Calculated properties

| Formula | Case | Theory | d(Si–Si) [Å] |
|---|---|---|---|
| gaseous Si(SiCl3)⁻ | triplet, anion of: (trichlorosilyl)silicon | ωB97X-D3(BJ) | 2.283 |